Calculated properties

compound; space group; case; method; remark; result
the gas-phase dissociation CuCp(NCMe)⁺ → CuCp⁺ + MeCN; -; NCMe: acetonitrile; ωB97M-V//ωB97X-D3(BJ); not checked against measurements; dissociation energy D_0 2.29 eV
zinc-blende GaAs; F-43m; C(i), charge 0, spin 1, about Cs symmetry, nucleus: Ga with 1 C at 1.97 Å and 3 As at 2.43 to 2.54 Å, 1.97 Å from the atom with the most spin, the lower in isotropic coupling's size of 2 such; DD-PBE0 on HSE06 geometries; -; Voronoi atomic spin population ρ 0.025 electrons